r²SCAN+U gives NiK2F5 (P212121) a computed band gap of 1.27 eV.

derived from a calculation of effective masses (r²SCAN on HSE06+D3's structure, without spin-orbit coupling) gives ZrGeTe4 (Cmc21) a r2SCAN hole effective mass averaged in the layer plane of 0.46 mₑ.

PBEsol predicts that Al2ScB4 (Immm) has a magnetization M of 0.00 Bohr magnetons per atom.

r²SCAN+D4 predicts that Ga3AsSe2 (P3m1) has a conduction-band effective mass of 0.13 mₑ.

r²SCAN predicts that LiRh6SiP3 (P-6m2) has a magnetization M of 0.00 Bohr magnetons per atom.

r²SCAN predicts that BaLiCl3 (I4/mcm) has a volume of 23.6 Å³/atom.

a learned potential, at 300 K with vibrations, on a structure that the potential relaxed and DFT didn't predicts that Hg2CuMg3Sr3 (P-62m) has a MLIP atomic volume at 300 K with phonon contributions of 28.29 Å³/atom.

r²SCAN predicts that Bi4Ba3RbO12 (R-3c) has an E_f of -1.83 eV/atom.